Sc4IrNi2Zn [R-3m], neutral Zn-on-Ir antisite, 32-atom cell, from the pure elements by rMS-RPBEl (remark: doubtful: it includes the strain energy of another functional's geometry) → defect formation energy 1.56 eV